Simulation summary

With PET-OMat-S (machine-learned potential), we obtain for Li₁₂WMoN₈ (No. 115) (remark: without LO-TO splitting) a highest phonon wavenumber at q = 0 (without LO–TO splitting) of 891 cm-1.